First-principles data

Bi2MgO8Pb (Imm2) was studied in DFT-r2SCAN, where its ΔEf equals -1.26 eV per atom.
NaO6OsW (R3) was studied in DFT-HSE06, where its net magnetization equals 0.00 μB/atom.
Within DFT-HSE06, BeO6V2 (C2) is found to have a ΔEf of -2.50 eV per atom.
NiAs-type chromium(II) selenide was studied in DFT-HSE06, where its calculated band gap equals 0.00 eV.